Simulation summary

[r²SCAN] amorphous InGaZnO₄ quenched at 3 K/ps, O atom (bonded to 1 In and 2 Ga; 3.17 Å from the defect) at an O vacancy holding one H (charge -1; as H on metal; the missing O was bonded to 2 In and 1 Ga; nearest metals Ga at 1.7 Å, In at 1.8 Å, In at 2.2 Å, Ga at 3.3 Å and Zn at 3.5 Å) (remark: not checked against measurements; a learned potential made the glass; it may ionize in a larger cell; metals trap two of the electrons, and in HSE06 such forms are almost never as stable as charge +1; without the cell's charged background, about 0.2 eV higher per unit of positive charge; with the core hole its sign may differ): ΔEB(O 1s, initial state) with respect to the pristine-film O average = 0.09 eV, O 1s binding energy shift in the initial-state approximation, relative to the same atom without the defect = -0.03 eV